formula & case & method & remark & result \\
\hline
amorphous Al$_{2}$O$_{3}$ with 7.2 OH per 100 Å² of surface & reaction O-[C4H12NSi]* + MoO2Br2 → O-MoOBr2(O[C4H12NSi])* at a full inhibitor layer of bis(dimethylamino)dimethylsilane (bound by SiMe2(NMe2)2 + H* → SiC4H12N* + C2H7N; 1.8 per nm²), less one molecule per cell,, 1.11 nm² supercell & HSE06-D3(BJ)//r2SCAN+rVV10 & not checked against measurements; an unconfirmed saddle; one patch of a glass that a learned potential made; other bonds change too; the slab has a lower form & transition-state energy referenced to the reactants at infinite separation -0.13 eV; barrier height measured from the adsorbed state 1.61 eV \\
SiO$_{2}$ (amorphous, OH surface density 4.1/nm²) & etch step (*O)SiCl3 + HCl(g) + H2O(g) → *OH + H2O(g) + SiCl4(g) (HCl breaking the last Si-O back bond, with H2O as the proton's relay; once the site has reacted with 2 HCl), Si site, starting coordination 1 O (1.61 Å) + 3 Cl (2.01, 2.03, 2.04 Å), rupture of the 1.61 Å bond, lateral cell area 1.45 nm² & rev-vdW-DF2//r2SCAN+rVV10 & r2SCAN+rVV10 missed its lab check on barriers; one patch of a glass that a learned potential made; one site of one small amorphous model; the surface is metastable, as it has a lower form & ΔE‡ measured from the separated reactants 0.13 eV; reverse activation barrier with respect to the adsorbed final state 0.50 eV \\
amorphous Si3N4 with 4.3 NH2 and 4.3 NH per nm² & reaction Mo(CO)6 → MoC6O6(NH2)* (in which the surface's Si-N bond parts, with what it took from the surface in brackets) at a full inhibitor layer of butyltrihydroxysilane (bound by Si(nBu)(OH)3 + NH2* → SiC4H11O3* + NH3; 3.4 per nm²), less one molecule per cell,, 1.16 nm² cell & ωB97M-V//r2SCAN+rVV10 & not checked against measurements; its edge-sharing tetrahedra may be unusually reactive; one patch of a glass that a learned potential made; the reference layer relaxed to a lower form; the slab has a lower form & transition-state energy referenced to the reactants at infinite separation 1.59 eV; barrier height measured from the adsorbed state 2.47 eV; change in transition-state energy on inhibition, inhibited minus uninhibited, most favourable site on each surface 0.42 eV; reaction energy with the products still adsorbed, referenced to the separated reactants 0.40 eV \\
W(110) (clean surface) & reaction MoO2(acac)2 → C10H13MoO6* + H* (by C-H scission; MoO2(acac)2 = bis(acetylacetonato)dioxomolybdenum) at a full inhibitor layer of aniline (bound by aniline → C6H6N* + ½ H2; 2.0 per nm²), less one molecule per cell,, 1.48 nm² supercell & rev-vdW-DF2//r2SCAN+rVV10 & not checked against measurements & transition-state energy referenced to the reactants at infinite separation -5.03 eV; barrier height measured from the adsorbed state 0.25 eV; change in transition-state energy on inhibition, inhibited minus uninhibited, most favourable site on each surface 0.39 eV; reaction energy with the products still adsorbed, referenced to the separated reactants -5.95 eV \\
Cu(111) (clean surface) & reaction RuO4 → RuO3* + O* at a full inhibitor layer of (dimethylamino)dimethyl(octyl)silane (bound by SiMe2(nOct)(NMe2) → SiC12H28N* + ½ H2; 1.3 per nm²), 1.48 nm² supercell & optB88-vdW//r2SCAN+rVV10 & not checked against measurements & transition-state energy referenced to the reactants at infinite separation -2.25 eV; barrier height measured from the adsorbed state 0.83 eV; change in transition-state energy on inhibition, inhibited minus uninhibited, most favourable site on each surface -0.35 eV; reaction energy with the products still adsorbed, referenced to the separated reactants -2.26 eV \\
Ru(0001) (clean surface) & reaction HfCp(NMe2)3 → Hf(C5H5)(NMe2)2* + NMe2* (HfCp(NMe2)3 = (cyclopentadienyl)tris(dimethylamido)hafnium) at a full inhibitor layer of 1-hexyne (bound by BuCCH → C6H9* + ½ H2; 6.3 per nm²), less one molecule per cell,, 1.57 nm² supercell & r2SCAN+rVV10 & not checked against measurements; a structure isn't fully relaxed; a surface atom is drawn up, over an unknown barrier; from a constrained structure, not a true saddle & transition-state energy referenced to the reactants at infinite separation 6.32 eV; barrier height measured from the adsorbed state 6.92 eV; change in transition-state energy on inhibition, inhibited minus uninhibited, most favourable site on each surface 8.81 eV \\
amorphous HfO$_{2}$ with 6.7 OH per 100 Å² of surface & reaction O-H* + MoO2Cl2 → O-MoO2Cl* + HCl at a full inhibitor layer of acetylacetone (enol) (bound by Hacac + OH* → C5H7O2* + H2O; 3.3 per nm²), less one molecule per cell,, 1.19 nm² supercell & HSE06-D3(BJ)//r2SCAN+rVV10 & not checked against measurements; from a constrained structure, not a true saddle; one patch of a glass that a learned potential made; the products lie above the transition state & transition-state energy referenced to the reactants at infinite separation -1.08 eV; change in transition-state energy on inhibition, inhibited minus uninhibited, most favourable site on each surface 0.07 eV \\
bare Pt(111) & reaction HfCp2Cl2 → Hf(C5H5)Cl2* + C5H5* (HfCp2Cl2 = dichlorobis(cyclopentadienyl)hafnium), 1.07 nm² cell & rev-vdW-DF2//r2SCAN+rVV10 & r2SCAN+rVV10 missed its lab check on barriers; its electronic state is in doubt; the saddle covers only part of the step; the saddle may be that of another motion & transition-state energy referenced to the reactants at infinite separation -0.87 eV \\
Mo(110) (clean surface) & reaction [C2H5S]* + Mo(CO)6 → [C2H5S]Mo(CO)5* + CO at a full inhibitor layer of ethanethiol (bound by EtSH → C2H5S* + ½ H2; 5.9 per nm²), less one molecule per cell,, 1.54 nm² supercell & r2SCAN+rVV10 & not checked against measurements; from a constrained structure, not a true saddle & transition-state energy referenced to the reactants at infinite separation 0.68 eV; barrier height measured from the adsorbed state 1.03 eV \\
pristine TiN(100) & reaction [CH3S]* + MoCl5 → Cl* + [CH3S]MoCl4* at a full inhibitor layer of methanethiol (bound by MeSH → CH3S* + ½ H2; 6.2 per nm²), less one molecule per cell,, 1.78 nm² supercell & rev-vdW-DF2//r2SCAN+rVV10 & not checked against measurements; from a constrained structure, not a true saddle; the top may be a constrained point on the way into the layer & transition-state energy referenced to the reactants at infinite separation -0.91 eV \\